## ordered Mg0.5Zn0.5La (#123)
GGA-PBEsol results
direction-averaged resistivity scaling figure of merit (ρ_0λ): 16.45 10⁻¹⁶ Ω m²
in-plane ρλ product: 19.44 10⁻¹⁶ Ω m²
ρλ along the c-axis: 12.57 10⁻¹⁶ Ω m²
VRH Poisson's ratio: 0.284
isotropic aggregate V_P: 3.591 km s⁻¹
transverse wave speed c_T in a polycrystalline solid: 1.972 km s⁻¹

## LaYCuZn (P4mm)
GGA-PBEsol results
direction-averaged resistivity scaling figure of merit (ρ_0λ): 12.60 10⁻¹⁶ Ω m²
in-plane ρλ product: 11.57 10⁻¹⁶ Ω m²
ρλ along the c-axis: 15.29 10⁻¹⁶ Ω m²
VRH Poisson's ratio: 0.322
isotropic aggregate V_P: 3.853 km s⁻¹
transverse wave speed c_T in a polycrystalline solid: 1.975 km s⁻¹

## Cu3AgRh2 (#123)
r2SCAN meta-GGA results
direction-averaged resistivity scaling figure of merit (ρ_0λ): 7.995 10⁻¹⁶ Ω m²
in-plane ρλ product: 7.006 10⁻¹⁶ Ω m²
ρλ along the c-axis: 11.14 10⁻¹⁶ Ω m²

## SrCu2 (P6/mmm)
BEEF-vdW results
direction-averaged resistivity scaling figure of merit (ρ_0λ): 15.50 10⁻¹⁶ Ω m²
in-plane ρλ product: 13.68 10⁻¹⁶ Ω m²
ρλ along the c-axis: 21.13 10⁻¹⁶ Ω m²
VRH Poisson's ratio: 0.279
isotropic aggregate V_P: 3.651 km s⁻¹
transverse wave speed c_T in a polycrystalline solid: 2.023 km s⁻¹

## ordered Mg0.5Zn0.5Lu (#123)
GGA-PBEsol results
direction-averaged resistivity scaling figure of merit (ρ_0λ): 14.30 10⁻¹⁶ Ω m²
in-plane ρλ product: 17.64 10⁻¹⁶ Ω m²
ρλ along the c-axis: 10.37 10⁻¹⁶ Ω m²
VRH Poisson's ratio: 0.286
isotropic aggregate V_P: 3.372 km s⁻¹
transverse wave speed c_T in a polycrystalline solid: 1.847 km s⁻¹

## Pt2LaSi (#166)
GGA-PBEsol results
direction-averaged resistivity scaling figure of merit (ρ_0λ): 12.96 10⁻¹⁶ Ω m²
in-plane ρλ product: 10.65 10⁻¹⁶ Ω m²
ρλ along the c-axis: 22.90 10⁻¹⁶ Ω m²
VRH Poisson's ratio: 0.373
isotropic aggregate V_P: 3.852 km s⁻¹
transverse wave speed c_T in a polycrystalline solid: 1.733 km s⁻¹

## AlGaNiPd (#99)
GGA-PBEsol results
direction-averaged resistivity scaling figure of merit (ρ_0λ): 8.153 10⁻¹⁶ Ω m²
in-plane ρλ product: 7.960 10⁻¹⁶ Ω m²
ρλ along the c-axis: 8.569 10⁻¹⁶ Ω m²
VRH Poisson's ratio: 0.361
isotropic aggregate V_P: 5.370 km s⁻¹
transverse wave speed c_T in a polycrystalline solid: 2.506 km s⁻¹

## Zn2AuLa (#160)
GGA-PBEsol results
direction-averaged resistivity scaling figure of merit (ρ_0λ): 13.07 10⁻¹⁶ Ω m²
in-plane ρλ product: 10.89 10⁻¹⁶ Ω m²
ρλ along the c-axis: 21.72 10⁻¹⁶ Ω m²
VRH Poisson's ratio: 0.373
isotropic aggregate V_P: 3.359 km s⁻¹
transverse wave speed c_T in a polycrystalline solid: 1.513 km s⁻¹